According to r2SCAN+rVV10, h-BN-like ZnO with 8.33% Ca substitution on the cation sublattice, layers constrained to be planar (unstressed, disorder represented by a single Zn$_{44}$Ca$_4$O$_{48}$ quasirandom cell) has an average Bader charge of Zn of 1.30 e, an average Bader charge of Ca of 1.52 e and an average Bader charge of O of -1.32 e.
At the rev-vdW-DF2 level, Cu in place of one Ir atom 4.4 Å below the Ir(111) surface shows a z(Cu) − z(top atoms of clean surface) of -4.41 Å, a shift of Cu from its lattice site of 0.02 Å, a nearest-neighbor Cu–Ir distance of 2.72 Å, a Bader net atomic charge Q(Cu) of 0.33 e and a max. host atom displacement of 0.02 Å.
At the ωB97M-V/C-PCM//B3LYP-D4 level, the aqueous cleavage of the Si-O bond of SiF3-OSi(NH2)3 (a cluster model of silicon oxynitride) by acid hydrolysis with H3O⁺ (3 further explicit waters, etchant at 1 mol/L, an alternative to the lowest path found, associative path) (remark: this method missed its lab check; rough, as a constrained structure stands in for a saddle) shows a free energy of activation ΔG$_{act}$ (25 °C, max. rise from reactants or any prior minimum) of 33.0 kJ mol⁻¹.
According to transition-state theory on optB88-vdW//r2SCAN+rVV10, the reaction O-H* + HfCl4 → O-HfCl3* + HCl at a full inhibitor layer of benzotriazole (bound by benzotriazole + OH* → C6H4N3* + H2O; 2.1 per nm²) on a-SiO$_2$ with a surface OH coverage of 4.1 per nm² (1.45 nm² supercell, gas pressure 10 Pa) (remark: not checked against measurements; one patch of a glass that a learned potential made; the slab has a lower form; with estimated vibrations) has a log10 of the net rate per site in s⁻¹ at 150 °C, for this reaction in the absence of competing ones of 2.9, a log10 of the net rate per site in s⁻¹ at 250 °C, for this reaction in the absence of competing ones of 3.1 and a log10 of the net rate per site in s⁻¹ at 350 °C, for this reaction in the absence of competing ones of 2.7.
At the rev-vdW-DF2 level, the transition state for diffusion of O into the Si-terminated NbSi2(10-12) surface (the most weakly bound atom of an adsorbed layer of 4.9 O atoms/nm² (5 per cell), with the others left on the surface, between its most stable site on the surface and that up to 2.15 Å deep) (remark: the saddle leads to a state with another adatom moved) shows a ν$_⊥$(O) (lower of two modes perpendicular to the path, fixed host) of 382 cm⁻¹ and an O vibrational frequency (higher of two transverse modes, frozen lattice) of 592 cm⁻¹.
At the r2SCAN+rVV10//rev-vdW-DF2 level, the reaction AlH2(dmap)* → AlH(dmap)* + H* on Al-terminated θ-CuAl2(001) (dmap: 1-dimethylamino-2-propoxide) (remark: the same calculation in rev-vdW-DF2 missed its lab check) shows an activation energy (E$_a$) relative to the adsorbed reactant state of 0.72 eV and an apparent activation barrier, referenced to the gas-phase reactant of -1.81 eV.
At the r²SCAN level, B2 PdIn (r2SCAN-relaxed structure) shows an areal ballistic conductance for transport normal to the (001) plane of 0.832 ×10¹⁵ S/m², an areal ballistic conductance for transport normal to the (110) plane of 0.817 ×10¹⁵ S/m² and an areal ballistic conductance for transport normal to the (111) plane of 0.847 ×10¹⁵ S/m².
According to HSE06-D3(BJ)//r2SCAN+rVV10, the etch step (*Si)(*SiH)SiCl2 → the surface without it + SiCl2(g) (SiCl2 leaving; once the site has reacted with 1 HCl) on H-terminated Si(110) (one H per surface Si atom) (A$_{cell}$ = 1.25 nm²) (remark: r2SCAN+rVV10 missed its lab check on barriers) has a reaction barrier height of 1.84 eV and a reverse barrier height measured from the adsorbed product state of 0.63 eV.
At the ωB97M-V//ωB97X-D3(BJ) level, the gas-phase ion-pair formation e⁻ + AlH2Me → AlH2⁺ + CH3⁻ + e⁻ (remark: not checked against measurements) shows a thermochemical onset at 0 K of 10.50 eV.
According to PBEsol + non-self-consistent spin-orbit coupling on rescaled r2SCAN geometries, ruthenium monoaluminide (Pm$\bar{3}$m) (remark: not checked against measurements) has a ballistic conductance per cross-sectional area of the bulk crystal for [010] transport at 300 K of 1.26 ×10¹⁵ S/m².
According to HSE06, the P21/c monoclinic phase of ZrO$_2$ with La dopants on 6.25% of cation sites and Ta co-dopants on 6.25% (unstressed, disorder represented by a single Zr$_{28}$La$_2$Ta$_2$O$_{64}$ quasirandom cell) (remark: not checked against measurements) has a theoretical band gap E$_g$ (counting any defect levels) of 5.17 eV.
At the PBE0-D3(BJ)//ωB97X-D3(BJ) level, the gas-phase EI fragmentation pathway GeF$_4$(NH$_3$) + e⁻ → [GeF$_4$]⁺ + NH$_3$ + 2e⁻ (remark: not checked against measurements) shows a thermochemical onset at 0 K of 15.25 eV.
At the HSE06 on r2SCAN geometries level, an O atom (bonded to 1 In and 2 Ga; 2.89 Å from the defect) at an O vacancy (charge +2; the missing O was bonded to 3 In and 1 Zn; nearest metals In at 2.2 Å, In at 2.2 Å, In at 2.4 Å, Zn at 2.9 Å and In at 3.6 Å) in a-In–Ga–Zn–O with cation ratio In:Ga:Zn = 2:1:1 (remark: such values missed their lab check; a learned potential made the glass; includes a lasting rearrangement of the glass) shows a nuclear quadrupole coupling constant C_Q of ¹⁷O of 5.06 MHz.
According to harmonic transition-state theory on rev-vdW-DF2, the conversion of Ta(CH$_3$O)(NH)* to Ta(CH$_3$OH)N* on N-terminated ε-TaN(10$\bar{1}$1) (remark: this method missed its lab check on barriers) has a log10 of the rate constant of the forward reaction in s⁻¹ at 200 °C of -7.4, a log10 of the rate constant of the forward reaction in s⁻¹ at 300 °C of -4.0, a log10 of the rate constant of the forward reaction in s⁻¹ at 400 °C of -1.6 and a log10(k_−1/s⁻¹), reverse step, T = 300 °C of 7.9.
According to B2GP-PLYP-D3(BJ)//ωB97X-D3(BJ), the gas-phase dissociative ionization e⁻ + Ga(NEtMe)3 → Ga(NEtMe)2⁺ + NEtMe + 2 e⁻ (remark: not checked against measurements) has a thermochemical onset at 0 K of 8.96 eV.
At the PBEsol ΔSCF on r2SCAN+rVV10 geometries level, a surface N atom (bonded to H and Si, and to Si of the adsorbate; donating an H bond to N; level with the adsorbate-free surface's top heavy atom) beside the adsorbed product of the step N-H* + N-SiH3* → (N)2SiH2* + H2 (earlier: SiH3(NiPr2) binds at N-H and loses NiPr2 as HNiPr2) on NH$_2$/NH-terminated β-Si$_3$N$_4$(0001) with 6.0 NH$_2$ nm⁻² and 6.0 NH nm⁻² (adsorbate coverage of 0.67 per nm²) (remark: its lab check passed, but had no case like this; the product may have lower forms) shows a N 1s core-level binding energy (CLBE, from the surface's pre-adsorption vacuum level, aligned to one measured peak) of 401.21 eV and a nitrogen 1s core-electron binding energy shift (ΔCEBE) from the same level in the substrate of 0.66 eV.
According to r²SCAN, the 10 non-hydroxyl O atoms (those within 4 Å of the defect) at interstitial H (charge -1; as a hydroxyl; nearest metals Zn at 2.5 Å, In at 2.5 Å, In at 2.5 Å, In at 2.7 Å and Zn at 2.9 Å) in a-In–Ga–Zn–O with cation ratio In:Ga:Zn = 4:2:3 (remark: not checked against measurements; a learned potential made the glass; it may ionize in a larger cell; metals trap two of the electrons, and in HSE06 such forms are almost never as stable as charge +1; without the cell's charged background, about 0.2 eV higher per unit of positive charge) has a mean initial-state chemical shift in O 1s binding energy with respect to the same sites in the defect-free host of -0.13 eV.
According to LAK on r2SCAN geometries, an O atom (bonded to 2 In and 1 Ga; to 2 In, 1 Ga and 1 Zn without the defect; 1.95 Å from the defect) at an O vacancy (charge +2; the missing O was bonded to 1 In, 1 Ga and 1 Zn; nearest metals In at 2.1 Å, Zn at 2.2 Å, Ga at 2.4 Å, Zn at 2.9 Å and Zn at 3.0 Å) in non-crystalline InGaZnO$_4$ (remark: such values missed their lab check; a learned potential made the glass) has a nuclear quadrupole coupling constant C_Q of ¹⁷O of 5.73 MHz.
At the LDA level, the polar Pca2₁ phase of HfO$_2$ with 6.25 cat.% Al and 6.25 cat.% Nb ((001) film with ε$_{xx}$ = ε$_{yy}$ = 0% in the film plane, one quasirandom Hf$_{28}$Al$_2$Nb$_2$O$_{64}$ supercell, monodomain, index 1 for the long axis, index 3 for the polarization direction relative to fluorite) (remark: not checked against measurements) shows an e$_{33}$ of -1.53 C/m2, an e$_{31}$ of -1.79 C/m2, an e$_{32}$ of -1.54 C/m2, an e$_{15}$ of -0.29 C/m2 and an e$_{24}$ of 0.73 C/m2.
According to r²SCAN, a H interstitial in ordered Ga$_{0.125}$Al$_{0.875}$N (Cm) (chemically ordered alloy) has a QTAIM charge of the H atom with the defect in the +1 charge state of 0.24 e and a QTAIM charge of the H atom with the defect in the -1 charge state of -0.88 e.
According to HISS, a Si dangling bond (backed by two Si and one O) near the interface of HfO2/SiO2 on Si(001) (model 2) (0.6 Å into the Si from interface 4, the lower (001) face of Si against SiO2) (remark: one site in one model; the same calculation in HSE06 failed its lab check) has a U_eff = E(q+1) + E(q−1) − 2E(q) at q = 0 of 1.19 eV.
According to PBE0-D4//rev-vdW-DF2, the sublimation 1/2 Ga2(NEt2)2H4(s) → GaC4H12N(g) (molecular crystal, sp. gr. P21/c, Z(primitive) = 2, assumed isotypic with the Al analogue) (remark: the same calculation in rev-vdW-DF2 missed its lab check on differences between like compounds) has a sublimation energy excluding zero-point and thermal contributions of 144.5 kJ mol⁻¹ and an enthalpy of sublimation at 298 K, estimated as the static sublimation energy minus 2RT of 139.6 kJ mol⁻¹.
According to r2SCAN+rVV10, the 5-cation-layer CeO$_2$(111) slab (fluorite, Fm-3m) in vacuum (uncovered surfaces) (remark: not checked against measurements; the k-mesh can miss a band edge) has a VBM depth below the mean vacuum level of the two faces of 6.61 eV, a mean of the top- and bottom-surface EAs of 4.47 eV and a theoretical band gap E$_g$ (counting any surface states) of 2.14 eV.
At the harmonic transition-state theory on optB88-vdW//rev-vdW-DF2 level, the reaction Ni(acac)2* → Ni(CH3C(O)CC(CH3)O)(acac)* + H* on Al/Ni-terminated NiAl(110) precovered with 2.4 CH3 per nm² (1.64 nm² cell, acac: acetylacetonate) (remark: the same calculation in rev-vdW-DF2 missed its lab check on clean surfaces' barriers; may be too fast, as any rise to the separated fragments isn't counted) shows a log10 of the rate constant of the forward reaction in s⁻¹ at 200 °C of -9.4, a log10 of the rate constant of the forward reaction in s⁻¹ at 300 °C of -5.8 and a log10 of the rate constant of the forward reaction in s⁻¹ at 400 °C of -3.2.
According to HSE06 on r2SCAN geometries, a Zn atom (bonded to 4 O; 3.65 Å from the defect) at an O vacancy holding one H (charge +1; as H on metal; the missing O was bonded to 3 In and 1 Zn; nearest metals Zn at 2.1 Å, In at 2.1 Å, In at 2.6 Å, In at 3.1 Å and In at 3.2 Å) in non-crystalline In-Zn oxide of metal composition In:Zn = 1:2 (remark: such values missed their lab check; a learned potential made the glass) has an electric quadrupole interaction constant C_Q(⁶⁷Zn) of 19.5 MHz.
At the PBE0-D3(BJ)//ωB97X-D3(BJ) level, the electron-impact fragmentation of In(CF$_3$)$_3$ gas into the positive ion In(CF$_3$)$_2$⁺ and the negative ion CF$_3$⁻ (remark: not checked against measurements) shows a thermochemical onset at 0 K of 8.31 eV.
At the PBEsol level, the scandium thallium boride Sc$_3$TlB (Pm$\bar{3}$m) (r2SCAN-relaxed structure) shows a resistivity–mean free path product, constant-λ approximation of 18.6 ×10⁻¹⁶ Ω m².
At the LDA on r2SCAN geometries level, 1/2[1$\bar{1}$0](111) slip in germanium (Fd$\bar{3}$m) (shuffle set, normal strain of −3% (negative = compressive), energies as enthalpies at that constant normal stress) (remark: not checked against measurements) shows a γ$_{us}$ (normal relaxation only) of 1266 mJ/m².
According to rev-vdW-DF2, a bilayer of H-WSTe (S-W-Te from the bottom) on WSe2 in AbA AbA stacking (stacking notation starts at the bottom, capitals mark anions, common in-plane lattice imposed on the layers) (remark: not checked against measurements) has a change in electrostatic potential from the bottom vacuum to the top vacuum of 1352.0 mV.
At the r²SCAN level, intermetallic Rb$_2$Au$_3$ (Immm) (r2SCAN-relaxed structure, a < b < c) shows a ρλ along the a axis at constant λ of 23.7 ×10⁻¹⁶ Ω m², a ρ₀λ product along b (constant mean free path approximation) of 23.1 ×10⁻¹⁶ Ω m², a (ρ₀λ)_c, constant mean free path of 77.3 ×10⁻¹⁶ Ω m² and a resistivity-mean free path product ρλ in the constant-λ approximation (from the orientationally averaged conductivity) of 30.5 ×10⁻¹⁶ Ω m².
At the r2SCAN-D4/SMD//B3LYP-D4 with no outer waters level, the aqueous conversion of [CuF2(OH)(H2O)]⁻ (square planar, doublet) to [CuF2(OH)]⁻ (T-shaped, doublet) (balancing H2O in the liquid state) (remark: not checked against measurements) shows a standard-state Gibbs free energy change (25 °C) of 20.3 kJ mol⁻¹.
According to HSE06 (partly with r2SCAN force constants) + T-matrix and Boltzmann transport, S at the C position in 3C-carborundum (q = +2, n$_{def}$ = 1 × 10²⁰ cm⁻³, no scattering by free carriers) (remark: the same calculation in r2SCAN missed its lab check on dopants that give free carriers; the defect's scattering is probably a little low) has a mean defect-induced phonon scattering rate at 2 THz of 0.064 ns⁻¹, a mean defect-induced phonon scattering rate at 3 THz of 0.38 ns⁻¹, a mean defect-induced phonon scattering rate at 4 THz of 1.6 ns⁻¹, a mean defect-induced phonon scattering rate at 6 THz of 24 ns⁻¹, a mean defect-induced phonon scattering rate at 8 THz of 140 ns⁻¹ and a mean defect-induced phonon scattering rate at 12 THz of 62 ns⁻¹.